Simulation summary

formula  space group  method  remark  energy relative to the Pnnm structure [meV/atom]
PdSe2  No. 227  r²SCAN+D3(BJ)  -  7.62
In2Se  No. 194  BEEF-vdW  doubtful: it includes the strain energy of another functional's geometry  -51.04